First-principles data

Crystal  Case  Theory  Remark  Result
wurtzite Al0.75Sc0.25N with Zn on 2.08% of the cation sites and O on 2.08% of the anion sites  stress-free, one quasi-random Al35Sc12ZnN47O cell, uniform polarization reversal through the layered hexagonal structure  DFT (PBEsol)  the same calculation in r2SCAN+rVV10 missed its lab check; real films switch at far lower fields  intrinsic coercive field from the path's steepest slope (forward) 13.8 MV/cm; intrinsic coercive field from the path's steepest slope (backward) 13.5 MV/cm
gas-phase reaction GaH2(NMe2) → GaH(NMe2) + H  -  a collision-limit estimate on ωB97M(2)//PBE0-D3(BJ)  not checked against measurements  log10 of an upper bound on the high-pressure rate constant in s⁻¹ (200 °C) -21.0; log10 of an upper bound on the high-pressure rate constant in s⁻¹ (300 °C) -14.4; log10 of an upper bound on the high-pressure rate constant in s⁻¹ (400 °C) -9.7
pair of neutral Sn and Au atoms in vacuum  lowest electronic state found, relative to the separate atoms  scalar-relativistic MP2  not checked against measurements  interaction energy (0.9 Å apart) 513.1 eV; interaction energy (1 Å apart) 326.4 eV; interaction energy (1.1 Å apart) 210.7 eV; interaction energy (1.2 Å apart) 137.0 eV; interaction energy (1.3 Å apart) 87.81 eV; interaction energy (1.4 Å apart) 55.96 eV
one chlorine atom incorporated on the aluminum sublattice of RhAl at 4.3 Å below the Al/Rh-terminated (110) face  -  rev-vdW-DF2  this method missed its lab check on pure metals  substitution energy (Cl taken from gaseous HCl minus ½ H2, Al returned to solid Al) 5.85 eV